First-principles data

r²SCAN run on AlCaH5 (space group #14) finished: electron density-of-states effective mass = 0.79 m_0, effective DOS Nc (T = 300 K) = 1.8e+19 per cm³, ΔE to next CB = 0.63 eV, hole effective mass mh* = 0.86 m_0, valence band DOS mass = 0.91 m_0, effective valence band density of states (300 K) = 2.2e+19 per cm³
r²SCAN run on Zn3YN3 (space group #194) finished: electron density-of-states effective mass = 0.17 m_0, effective DOS Nc (T = 300 K) = 1.7e+18 per cm³, ΔE to next CB = 0.98 eV, hole effective mass mh* = 0.87 m_0, valence band DOS mass = 1.6 m_0, effective valence band density of states (300 K) = 5.1e+19 per cm³
r2SCAN+rVV10 run on KGeBr3 (space group #11) finished: electron density-of-states effective mass = 0.93 m_0, effective DOS Nc (T = 300 K) = 2.3e+19 per cm³, ΔE to next CB = 0.07 eV, hole effective mass mh* = 2.7 m_0, valence band DOS mass = 6.5 m_0, effective valence band density of states (300 K) = 4.1e+20 per cm³
r2SCAN+rVV10 run on C14H14N12O6Zn (space group #2) finished: electron density-of-states effective mass = 18 m_0, effective DOS Nc (T = 300 K) = 1.9e+21 per cm³, ΔE to next CB = 0.06 eV, hole effective mass mh* = 8.9 m_0, valence band DOS mass = 9.2 m_0, effective valence band density of states (300 K) = 7e+20 per cm³
r2SCAN+rVV10 run on Na2BeGeCl6 (space group R3) finished: electron density-of-states effective mass = 3.8 m_0, effective DOS Nc (T = 300 K) = 1.8e+20 per cm³, ΔE to next CB = 0.22 eV, hole effective mass mh* = 7.1 m_0, valence band DOS mass = 14 m_0, effective valence band density of states (300 K) = 1.4e+21 per cm³
r²SCAN run on PaLi2S3 (space group #12) finished: electron density-of-states effective mass = 5.1 m_0, effective DOS Nc (T = 300 K) = 2.9e+20 per cm³, energy distance to the next-lowest conduction band with the same spin orientation = 0.02 eV, valence band DOS mass = 28 m_0, effective valence band density of states (300 K) = 3.7e+21 per cm³, splitting between the top valence band and the next same-spin band = 2.22 eV
r2SCAN+rVV10 run on KLiNpBr5 (space group C2/c) finished: electron density-of-states effective mass = 21 m_0, effective DOS Nc (T = 300 K) = 2.4e+21 per cm³, energy distance to the next-lowest conduction band with the same spin orientation = 0.00 eV, energy offset to the CBM of the other spin channel = 0.79 eV, hole effective mass mh* = 7.9 m_0, valence band DOS mass = 4.3 m_0
r²SCAN run on Bi3O5 (space group P-1) finished: electron density-of-states effective mass = 3.4 m_0, effective DOS Nc (T = 300 K) = 1.6e+20 per cm³, ΔE to next CB = 0.50 eV, hole effective mass mh* = 2.4 m_0, valence band DOS mass = 3.9 m_0, effective valence band density of states (300 K) = 1.9e+20 per cm³
r²SCAN run on CsTlS2O8 (space group #148) finished: electron density-of-states effective mass = 1.7 m_0, effective DOS Nc (T = 300 K) = 5.4e+19 per cm³, ΔE to next CB = 3.90 eV, hole effective mass mh* = 5.9 m_0, valence band DOS mass = 10 m_0, effective valence band density of states (300 K) = 8.4e+20 per cm³
r2SCAN+U+rVV10 run on TiBrCl2 (space group #38) finished: electron density-of-states effective mass = 17 m_0, effective DOS Nc (T = 300 K) = 1.7e+21 per cm³, energy distance to the next-lowest conduction band with the same spin orientation = 0.00 eV, hole effective mass mh* = 2.4 m_0, valence band DOS mass = 4.9 m_0, effective valence band density of states (300 K) = 2.8e+20 per cm³
r²SCAN run on AlCd2NaF8 (space group #65) finished: electron density-of-states effective mass = 0.55 m_0, effective DOS Nc (T = 300 K) = 1e+19 per cm³, ΔE to next CB = 3.16 eV, hole effective mass mh* = 5.2 m_0, valence band DOS mass = 13 m_0, effective valence band density of states (300 K) = 1.2e+21 per cm³
r²SCAN run on In5LiO8 (space group #216) finished: electron density-of-states effective mass = 0.23 m_0, effective DOS Nc (T = 300 K) = 2.7e+18 per cm³, ΔE to next CB = 4.30 eV, hole effective mass mh* = 13 m_0, valence band DOS mass = 43 m_0, effective valence band density of states (300 K) = 7.1e+21 per cm³
r2SCAN+rVV10 run on HgTlPS4 (space group #11) finished: electron density-of-states effective mass = 0.76 m_0, effective DOS Nc (T = 300 K) = 1.7e+19 per cm³, ΔE to next CB = 0.64 eV, hole effective mass mh* = 1.5 m_0, valence band DOS mass = 3.8 m_0, effective valence band density of states (300 K) = 1.9e+20 per cm³
r2SCAN+rVV10 run on ordered Rb1.5Li0.5NpSe3 (space group #12) finished: electron density-of-states effective mass = 18 m_0, effective DOS Nc (T = 300 K) = 1.9e+21 per cm³, energy distance to the next-lowest conduction band with the same spin orientation = 0.07 eV, hole effective mass mh* = 30 m_0, valence band DOS mass = 12 m_0, effective valence band density of states (300 K) = 1.1e+21 per cm³
r²SCAN run on IrLi6NaO6 (space group #12) finished: electron density-of-states effective mass = 8.2 m_0, effective DOS Nc (T = 300 K) = 5.9e+20 per cm³, energy distance to the next-lowest conduction band with the same spin orientation = 0.06 eV, hole effective mass mh* = 16 m_0, valence band DOS mass = 17 m_0, effective valence band density of states (300 K) = 1.8e+21 per cm³
r²SCAN run on Yb(OH)3 (space group R-3) finished: electron density-of-states effective mass = 18 m_0, effective DOS Nc (T = 300 K) = 1.9e+21 per cm³, energy distance to the next-lowest conduction band with the same spin orientation = 0.05 eV, energy offset to the CBM of the other spin channel = 3.64 eV, hole effective mass mh* = 6.3 m_0, valence band DOS mass = 5.7 m_0
r²SCAN run on BeNa4H6 (space group #9) finished: electron density-of-states effective mass = 7.1 m_0, effective DOS Nc (T = 300 K) = 4.8e+20 per cm³, ΔE to next CB = 0.00 eV, hole effective mass mh* = 2.7 m_0, valence band DOS mass = 2.6 m_0, effective valence band density of states (300 K) = 1e+20 per cm³
r2SCAN+rVV10 run on Ca3PuBr8 (space group R-3m) finished: electron density-of-states effective mass = 0.78 m_0, effective DOS Nc (T = 300 K) = 1.7e+19 per cm³, energy distance to the next-lowest conduction band with the same spin orientation = 0.00 eV, energy offset to the CBM of the other spin channel = 0.31 eV, hole effective mass mh* = 43 m_0, valence band DOS mass = 15 m_0
r2SCAN+rVV10 run on Au3Cs3As2 (space group #166) finished: electron density-of-states effective mass = 0.53 m_0, effective DOS Nc (T = 300 K) = 9.8e+18 per cm³, ΔE to next CB = 0.05 eV, hole effective mass mh* = 0.88 m_0, valence band DOS mass = 2.8 m_0, effective valence band density of states (300 K) = 1.2e+20 per cm³
r2SCAN+rVV10 run on Ho2SmTl3S6 (space group #12) finished: electron density-of-states effective mass = 2.8 m_0, effective DOS Nc (T = 300 K) = 1.2e+20 per cm³, ΔE to next CB = 0.02 eV, hole effective mass mh* = 0.36 m_0, valence band DOS mass = 0.40 m_0, effective valence band density of states (300 K) = 6.3e+18 per cm³
r²SCAN run on Np3FeK2O12 (space group #12) finished: electron density-of-states effective mass = 26 m_0, effective DOS Nc (T = 300 K) = 3.4e+21 per cm³, energy distance to the next-lowest conduction band with the same spin orientation = 0.48 eV, energy offset to the CBM of the other spin channel = 0.05 eV, valence band DOS mass = 20 m_0, effective valence band density of states (300 K) = 2.2e+21 per cm³
r2SCAN+U run on RbV(SO4)2 (space group P-3) finished: electron density-of-states effective mass = 4.5 m_0, effective DOS Nc (T = 300 K) = 2.4e+20 per cm³, energy distance to the next-lowest conduction band with the same spin orientation = 2.04 eV, energy offset to the CBM of the other spin channel = 1.30 eV, hole effective mass mh* = 5.9 m_0, valence band DOS mass = 8.6 m_0
r2SCAN+rVV10 run on Na2NpSe3 (space group C2/m) finished: electron density-of-states effective mass = 18 m_0, effective DOS Nc (T = 300 K) = 2e+21 per cm³, energy distance to the next-lowest conduction band with the same spin orientation = 0.07 eV, hole effective mass mh* = 11 m_0, valence band DOS mass = 9.0 m_0, effective valence band density of states (300 K) = 6.8e+20 per cm³
r²SCAN run on 9R-ZnS (space group R3m) finished: electron density-of-states effective mass = 0.20 m_0, effective DOS Nc (T = 300 K) = 2.3e+18 per cm³, ΔE to next CB = 1.01 eV, hole effective mass mh* = 1.0 m_0, valence band DOS mass = 1.8 m_0, effective valence band density of states (300 K) = 5.8e+19 per cm³ [measured: ZnS (wurtzite, P63mc): hole mass = 0.6 m_e]